Computed values

r2SCAN with a full core hole gives an O atom (neighbours Ga at 1.83 Å (which has 4 O), Ga at 1.84 Å (4 O), Zn at 1.99 Å (4 O)) in a-InGaZnO (In:Ga:Zn = 1:3:6) (defect-free, quenched sample 7, 1 eV broadening, energy scale calibrated to ZnO's measured peak) (remark: such values missed their lab check; a learned potential made the glass) an onset of the O K-edge absorption (where the cross-section reaches 0.25 Mb) of 532.59 eV, a centroid of the O K-edge absorption (over 528 to 548 eV) of 538.89 eV, a peak energy of the O K-edge absorption (1st of 2 peaks) of 535.1 eV and a peak energy of the O K-edge absorption (2nd of 2 peaks) of 538.4 eV.
rev-vdW-DF2 gives the reaction CH3OH* → CH3* + OH* on Ru(0001) precovered with 1.3 PhEt per nm² (1.59 nm² cell, PhEt: ethylbenzene) (remark: this method missed its lab check on clean surfaces' barriers; only an estimate, as no saddle converged) an activation barrier from the adsorbed reactant of 1.05 eV, a reverse activation barrier from the separately adsorbed products of 1.88 eV and an energy of the transition state relative to the gas-phase reactant of 0.43 eV.
rev-vdW-DF2 gives the band of the O-H stretch of hydrogen-bonded OH bonded to Si (one mode per cell) at the reacting site before the step O-MoOCl3* + H → O-MoOCl2* + HCl (earlier: MoOCl4 binds at O-H and loses Cl as HCl) on (101) surface of α-cristobalite SiO2 with 4.9 Q³ silanols/nm² (1.6 nm² cell) (remark: not checked against measurements) an infrared intensity (per cell, field normal to the surface) of 140 km/mol.
r2SCAN gives a Ga atom (bonded to 4 O; to 5 O without the defect; 3.51 Å from the defect) at interstitial H (charge -1; as H on metal; nearest metals Zn at 1.6 Å, Ga at 1.7 Å, Ga at 3.2 Å, Ga at 3.5 Å and Zn at 3.6 Å) in a-InGaZnO (In:Ga:Zn = 2:3:1) (remark: not checked against measurements; a learned potential made the glass; usually not the lowest form at this charge; without the cell's charged background, about 0.2 eV higher per unit of positive charge; with the core hole its sign may differ) an initial-state Ga 1s binding-energy shift (relative to its element's mean in the defect-free film) of -0.49 eV and an initial-state Ga 1s binding-energy shift (relative to the same atom without the defect) of -0.35 eV.
r2SCAN+rVV10 predicts that a tetragonal BaTiO3(001) thin film (space group P4mm) with platinum (001) top and bottom electrodes shorted together (17 cation planes thick, ending in BaO, fcc Pt strained to fit the film, abrupt single-domain model, with La in place of all the outermost cations at its top interface, polarized away from the top interface, reached by spontaneous reversal from the opposite polarity, planes counted from the interface that the polarization points away from) (remark: not checked against measurements) has an out-of-plane polar cation-anion offset in cation plane 1 of 0.04 Å, an out-of-plane polar cation-anion offset in cation plane 2 of 0.14 Å, an out-of-plane polar cation-anion offset in cation plane 3 of 0.17 Å, an out-of-plane polar cation-anion offset in cation plane 4 of 0.14 Å, an out-of-plane polar cation-anion offset in cation plane 5 of 0.14 Å and an out-of-plane polar cation-anion offset in cation plane 6 of 0.15 Å.
PBEsol gives the band of the torsion of OH bonded to Hf (mixed with the motion of the slab's own bonds; one mode per cell) at the reacting site before the step O-H* + Si(nPr)Cl3 → O-Si(nPr)Cl2* + HCl on hydroxylated m-HfO2(-111) with 2.3 terminal and 2.3 bridging OH groups per nm² (1.3 nm² cell) (remark: not checked against measurements; less sure, as it couples to atoms that were held) an infrared intensity (per cell, field normal to the surface) of 29 km/mol.
DD-PBE0 on HSE06 geometries gives a defect pair of a lithium-for-aluminum substitution and an interstitial hydrogen atom in wurtzite AlN (#186) (charge +1, spin 1, about Cs symmetry) (remark: the ground state is unsure) a net spin on all the Al atoms of 0.01 electrons, a net spin on all the H atoms of 0.01 electrons, a net spin on all the Li atoms of 0.09 electrons and a net spin on all the N atoms of 1.90 electrons.
harmonic transition-state theory on rev-vdW-DF2 predicts that the reaction (CH3)2NNH2* → CH3N(CH2)NH2* + H* on Rh(111) precovered with 3.0 PF3 per nm² (1.01 nm² cell) (remark: this method missed its lab check on clean surfaces' barriers; the barrier may be too high, as the path starts above the reactants' lowest state; the layer rearranges into a higher form than its reference, and a lower one may exist; any barrier to entering the layer is left out; may be too fast, as any rise to the separated fragments isn't counted) has a log10 of the reaction probability per collision from the gas (300 °C, if the layer doesn't block it) of 0.0.
HSE06 ΔSCF predicts that an N atom (bonded to 3 Si at 1.70 to 1.71 Å; 3.3 Å from the defect's centre; 5.6 Å into the amorphous Si3N4 from the other interface) at a Si dangling bond (backed by three N) (charge -1; 6.9 Å into the amorphous Si3N4 from the interface) in a stack of SiO2 on Si3N4 (remark: atoms' shifts narrowly missed their lab check; one small model of the interface) has a core-level N 1s binding-energy shift (relative to the mean line inside the amorphous Si3N4 without the defect) of -0.77 eV.
r2SCAN+rVV10//rev-vdW-DF2 predicts that BH3(a) → BH2(a) + H(a) on the Mo(110) surface with a preadsorbed oxygen density of 10.7 atoms/nm² (1.12 nm² cell) (remark: the same calculation in rev-vdW-DF2 missed its lab check on clean surfaces' barriers; the layer rearranges into a higher form than its reference, and a lower one may exist; the layer has a lower arrangement that the search missed) has an activation barrier from the adsorbed reactant of 0.15 eV.
HSE06 gives a tin-for-zirconium substitution in baddeleyite (ZrO2) (net spin 1 μB at charge +1 and 0 μB at charge 0) (remark: the host itself traps this carrier about as well) a transition level above valence band (+1/0) of 0.28 eV and a transition level below conduction band (+1/0) of 5.01 eV.
G0W0@ωB97X-D3(BJ)//ωB97X-D3(BJ) gives gaseous CoEt(CO)3 (name: tricarbonyl(ethyl)cobalt) (remark: not checked against measurements) a binding energy of occupied level 7 (counted from the highest, with levels of like energy grouped) of 13.9 eV, a binding energy of occupied level 8 (counted from the highest, with levels of like energy grouped) of 14.7 eV, a binding energy of occupied level 9 (counted from the highest, with levels of like energy grouped) of 14.9 eV, a binding energy of occupied level 10 (counted from the highest, with levels of like energy grouped) of 15.6 eV, a binding energy of occupied level 11 (counted from the highest, with levels of like energy grouped) of 15.6 eV and a binding energy of occupied level 12 (counted from the highest, with levels of like energy grouped) of 16.1 eV.
rev-vdW-DF2 gives SiFN(CH3)2 adsorbed on the (110) facet of tetragonal-phase MoSi2 terminated by molybdenum and silicon a shortest bond from adsorbate N to surface Mo of 2.36 Å, a shortest bond from adsorbate Si to surface Si of 2.29 Å, a shortest bond from adsorbate Si to surface Mo of 2.87 Å, a C-N bond length within the adsorbate of 1.48 Å, a N-Si bond length within the adsorbate of 1.82 Å and a Si-F bond length within the adsorbate of 1.63 Å.
RPBE on rescaled rev-vdW-DF2 geometries gives a layer of atomic F on the Ni-terminated δ-Ni2Si(100) surface (axes b < a < c, 5.7 F atoms/nm²) (remark: the same calculation in rev-vdW-DF2 missed its lab check on pure metals; the clean slab may be magnetic) a mean adsorption energy per F atom (F taken from gaseous HF minus ½ H2, negative if exothermic) of -0.57 eV.
r2SCAN predicts that a gallium-for-nitrogen substitution in Nb4N3 (#139) (the lowest of the inequivalent sites) has a Bader charge of Ga of -1.11 e, a magnetic moment of Ga of 0 μB, a relaxation volume of 13.3 Å³, a shortest Ga-Nb distance of 2.41 Å and a shortest Ga-N distance of 3.12 Å.
r2SCAN+rVV10 predicts that one yttrium atom on an unsupported 1H-MoSe2 monolayer with two neighbouring columns of selenium removed (at the transition state for passing through) (remark: the highest hop lies on one face, not in the crossing) has a distance from the sheet's mid-plane of 2.44 Å, a Bader charge of Y of 1.58 e, a Hirshfeld moment of Y of 0.10 μB, a net spin moment of 1 μB, a shortest Y-Se distance of 2.67 Å and a shortest Y-Mo distance of 2.77 Å.
r2SCAN gives SrF2 (#225) (fluorite-type structure, in shear on (001) along [110], other stresses relaxed) (remark: past the first instability in r2SCAN) a lowest phonon frequency (over a small supercell's wavevectors without the translations, negative if imaginary, at 24.5% shear strain) of -1.46 THz.
r2SCAN gives vacancy-mediated migration of potassium in TiSi2 (#70) (on Si's site, paired with a vacancy of Si, axes a < b < c) a Bader charge of K (at the transition state) of 0.45 e, a magnetic moment of K (at the transition state) of 0 μB, a relaxation volume (at the transition state) of 15.4 Å³, a shortest K-Ti distance (at the transition state) of 2.66 Å and a shortest K-Si distance (at the transition state) of 2.80 Å.
r2SCAN gives near-interface trivalent silicon (two Si back bonds, one O back bond), Al2O3 on Si(001) (0.6 Å into the Si from interface 2, the lower (001) face of Si against Al2O3, total charge 0, reaction: Si• + HCl → Si-Cl + H) (remark: one path at one site in one model; the released atom ends up bonded, not free; an end point may not be fully relaxed; more than one step, with one saddle converged; the path dips below its end; not checked against measurements) a reverse barrier of 1.37 eV.
r2SCAN gives the recoil ejection of AlF from the surface of F-modified α-Al2O3(0001) (O → 2 F, 5.1 nm⁻², from the bare surface) (kick along the outward normal to the group AlF as a whole, which has 2 Al-O and 2 Al-F bonds to the surface and whose Al lies 1.15 Å below the highest atom, 1.37 nm² cell at 0 K) a mean length of its Al-O bonds to the surface (before the kick) of 1.84 Å, a mean length of its Al-F bonds to the surface (before the kick) of 1.92 Å, a Al-F bond length within the group (before the kick) of 1.65 Å, a total Bader charge of the group (before the kick) of 1.68 e, a Bader charge of the kicked Al (before the kick) of 2.52 e and a mean Bader charge of the F bonded to it (before the kick) of -0.86 e.
PBEsol at r2SCAN's lattice predicts that Te on As's site next to interstitial H in zinc-blende AlAs (F-43m) (charge 0, C3v symmetry) has a bond length H-Al (at the defect, 64-site cell, one k-point) of 1.707 Å.
rev-vdW-DF2 predicts that In on one N site 2.4 Å below the N-terminated ε-TaN(10-11) surface (remark: metastable, as a structure with a displaced host atom lies over 1 eV lower) has a height of In above the clean surface's top atoms of -2.03 Å, a displacement of In from the lattice site of 0.45 Å, a distance from In to the nearest N of 2.36 Å, a distance from In to the nearest Ta of 2.45 Å, a Bader charge of In of -0.36 e and a largest displacement of a host atom of 0.74 Å.
rev-vdW-DF2 predicts that the reaction AlH3(N(CH3)3)* → AlH2(N(CH3)3)* + H* on Al-terminated θ-CuAl2(001) precovered with 21.9 Cu per nm² (1.46 nm² cell) (remark: this method missed its lab check on clean surfaces' barriers; the surface itself rearranges; the layer rearranges into a lower form than its reference; an adsorbed state may be short-lived; it may split as it lands; the layer has a lower arrangement that the search missed; counts from the reactant's rearranged layer; the layer is metastable) has an activation barrier from the adsorbed reactant of 0.05 eV.
LAK ΔSCF on r2SCAN geometries gives an O atom (neighbours Ga at 1.83 Å (which has 4 O), Ga at 1.97 Å (5 O), In at 2.07 Å (4 O); 2.43 Å from the defect) at an O vacancy holding one H (charge +1; as H on metal; the missing O was bonded to 1 In and 2 Ga; nearest metals Ga at 1.7 Å, In at 2.2 Å, Ga at 2.8 Å, Ga at 3.0 Å and Ga at 3.3 Å) in amorphous In-Ga mixed oxide with a molar In-to-Ga ratio of 1:5 (remark: not checked against measurements; a learned potential made the glass; includes a lasting rearrangement of the glass; without the cell's charged background, about 0.2 eV higher per unit of positive charge) a core-level O 1s binding-energy shift (relative to its element's mean in the defect-free film) of 0.46 eV.
rev-vdW-DF2 gives the sublimation 1/4 Zn4(C5H9O2)4(Et)4(s) → ZnC7H14O2(g) (C5H9O2 has SMILES [O-]CC1CCCO1) (molecular crystal, space group I41/a, 2 formula units per primitive cell) (remark: this method missed its lab check on differences between like compounds; probably too high, as the crystal has no thermal expansion or disorder) a sublimation entropy at 298 K and 1 bar of 212 J/(mol K).
LAK on r2SCAN geometries gives an O atom (bonded to 1 In and 2 Ga; 3.75 Å from the defect) at an O vacancy with one H 3.5 Å away (charge -1; as H on metal; the missing O was bonded to 3 In and 1 Ga; the metals nearest to the vacant site are In at 1.6 Å, In at 1.8 Å, In at 2.2 Å, Zn at 3.5 Å and Ga at 3.6 Å) in amorphous-phase InGaZnO4 (remark: such values missed their lab check; a learned potential made the glass; metals trap two of the electrons, and in HSE06 such forms are almost never as stable as charge +1) a quadrupole coupling C_Q of ¹⁷O of 5.18 MHz.
r2SCAN+rVV10 predicts that a Cl atom (in Cl3Ti; bonded to Ti; one of 3 alike) of the adsorbed product of the step TiCl4 → TiCl3* + Cl* on clean InAs(110) (coverage 0.64 per nm²) (remark: the product may have lower forms) has a bond length Cl-Ti of 2.22 Å and a height above the adsorbate-free surface's top heavy atom of 1.4 Å.
HSE06 on r2SCAN geometries gives a Zn atom (bonded to 5 O; 3.94 Å from the defect) at an O vacancy with one H 3.7 Å away (charge -1; as H on metal; the missing O was bonded to 1 In, 1 Ga and 2 Zn; the metals nearest to the vacant site are Zn at 1.6 Å, In at 2.0 Å, In at 2.2 Å, Zn at 2.3 Å and Ga at 3.0 Å) in a-InGaZnO (In:Ga:Zn = 4:2:3) (remark: such values missed their lab check; a learned potential made the glass; it may ionize in a larger cell; metals trap two of the electrons, and in HSE06 such forms are almost never as stable as charge +1) a quadrupole coupling C_Q of ⁶⁷Zn of 13.5 MHz.
PBEsol on HSE06 geometries predicts that a defect pair of a nitrogen-for-carbon substitution and silicon on the carbon site in 4H-SiC (#186) (4H polytype, charge 0, spin 1/2, on the hexagonal site of C and the quasi-cubic site of C, about Cs symmetry, nucleus: C with 4 Si at 1.88 to 1.89 Å, 5.26 Å from the atom with the most spin) (remark: this charge is never the stable one) has an isotropic ¹³C hyperfine coupling a of 21.5 MHz, an axial ¹³C hyperfine coupling b (A∥ = a + 2b) of 0.12 MHz and a net spin on the atom (in its Voronoi cell) of 0.005 electrons.
r2SCAN+rVV10 gives Zn/Hf co-substituted AlN in the layered hexagonal phase, kept flat, with cation-site fractions of 16.7% and 16.7%, respectively (clamped to the wurtzite phase's (0001) plane at +3% biaxial strain, one quasi-random Al32Zn8Hf8N48 cell) (remark: not checked against measurements) a lattice constant a of 3.310 Å and a lattice constant c of 4.445 Å.
rev-vdW-DF2//r2SCAN+rVV10 gives the etch step *OH + *OH → *O + H2O(g) (H2O forming from OH and a neighbouring OH; once the site has reacted with 2 HBr) on bare hexagonal La2O3(0001) (1.20 nm² cell) (remark: not checked against measurements; the initial surface may have a lower form) an activation barrier of 1.07 eV.
r2SCAN+rVV10 predicts that 2H-MoSe2 (space group P63/mmc) with Mn replacing 4.17% of the Mo atoms (6.7×10²⁰ cm⁻³) (bulk layered crystal, periodic array of neutral dopants, at the undoped r2SCAN+rVV10 lattice, site symmetry mm2) (remark: not checked against measurements; another form is close in energy, and other methods may prefer it) has a mean linear lattice strain if the cell were freed of -0.014 %, a lattice strain along c if the cell were freed of -0.161 %, a lattice strain perpendicular to c if the cell were freed of 0.060 %, a linear lattice strain per dopant density of -0.20 Å³ and a calculated change in the band gap from the dopants' lattice strain alone of -0.009 eV.